orthorhombic LaO<sub>8</sub>ScTa<sub>2</sub> [C222, #21] was studied in AM05 (remark: doubtful: the cell and its end members may not have kept one structure), where its energy of mixing from ScTaO4 and LaTaO4 in the I-4m2 structure equals 9.383 meV/atom.